Calculated properties

hexagonal GaO (P63/mmc, hexagonal); r2SCAN; computed bandgap 1.58 eV
tetragonal Nb2B (P42/mnm, tetragonal); r2SCAN; computed bandgap 0.00 eV
CaSiTeO6 (P-6c2); r2SCAN; computed bandgap 4.20 eV
LiNbO3 (P63); HSE06; computed bandgap 4.93 eV; vs lab value: LiNbO3 (R3c): optical gap = 3.8 eV (optical absorption)
hexagonal CsAgTe (P63/mmc, hexagonal); HSE06; computed bandgap 1.46 eV
VBO4 (P3121); HSE06; computed bandgap 4.59 eV
trigonal GeSiTe3 (P-31m, trigonal); r2SCAN+rVV10; computed bandgap 0.00 eV
orthorhombic K2PdP2 (Cmcm, orthorhombic); HSE06; computed bandgap 1.78 eV